Simulation summary

Task: estimate the r²SCAN result for zinc incorporated on the aluminum sublattice (site 1 of 3) in hexagonal Al5W (P6_322, #182) (1 in every 40 substituted).
Answer: a 4.868 Å, lattice constant c 8.832 Å, average of the 12 shortest interatomic distances from the doping site 2.773 Å and lattice volume change on a per-atom basis -0.043 %

In the lab, Fe0.5Ni0.5 (alloy, Fm-3m) shows an ordered moment of 2.6 μB (for Fe, neutron diffraction and magnetometry).
Q: What does r2SCAN+rVV10 give for L10 FeNi?
A: The mean density of states in a window of roughly ±0.4 eV centred on E_F is 0.610 states/eV per atom, the spin polarization P close to the Fermi level is -56.25 % and the maximum atom-resolved spin moment is 2.935 μB.